First-principles data

[HSE06] rhombohedral CdInSbTe (#160), Si atom occupying a Sb lattice site, site fraction 1/7: computed largest eigenvalue gap in the neighborhood of the Fermi level = 0.752 eV, computed gap between the highest occupied and lowest unoccupied levels = 0.000 eV
[SevenNet-0 (machine-learned potential)] hexagonal Ni5Si (#189), (10-10)-oriented surface, 3.7 Å thick layer: γ_surf = 1.91 J/m^2
[r2SCAN] Nb5Pd4As4 (I4/m), (110) surface, 7.4 Å film: γ_surf = 1.42 J/m^2
[HSE06] rhombohedral LaLuO2 (#166): density of electronic states g(E) within roughly 0.2 eV on either side of the Fermi level = 0.137 states/eV per atom
[r2SCAN+D3(BJ)] hexagonal AlCu3Nb2 (#194), (10-10)-oriented surface, 8.5 Å thick layer (remark: doubtful: it includes the strain energy of another functional's geometry): γ_surf = 2.58 J/m^2
[SevenNet-0 (machine-learned potential)] AsGeSe, P atom occupying an As lattice site in a sheet, site fraction 1/12: ΔE_sub = 0.13 eV
[PBEsol] rhombohedral GdOPZn (#166), (11-20)-oriented surface, 7.8 Å thick layer: magnetization M = 1.75 μ_B/atom
[TPSS] monoclinic Al11Hf8SnW4 (#12): density of electronic states g(E) within roughly 0.4 eV on either side of the Fermi level = 0.611 states/eV per atom
[HSE06] orthorhombic AlPd5Pt2 (#55), neutral vacancy on the Pt sublattice, 32-atom supercell, elemental reference states (remark: doubtful: it includes the strain energy of another functional's geometry): defect formation enthalpy ΔHf = 1.40 eV
[PET-OMat-S (machine-learned potential)] tetragonal Ni4Rh5 (#139): Voigt–Reuss–Hill shear modulus = 99.96 GPa, Young's modulus E in the Hill approximation = 258.9 GPa, elastic modulus C11 = 365.0 GPa, elastic modulus C12 = 108.8 GPa, elastic modulus C13 = 166.1 GPa, elastic modulus C33 = 281.8 GPa
[HSE06] hexagonal Ag3GeSi2Y3 (#189), (10-10)-oriented surface, 6.0 Å thick layer: density of electronic states g(E) within roughly 0.2 eV on either side of the Fermi level = 0.236 states/eV per atom
[HSE06] Hf3ZrBi2As2 (P3m1), P substituting for As (next to 6 Hf), 1 in 8: ΔE_sub = -0.79 eV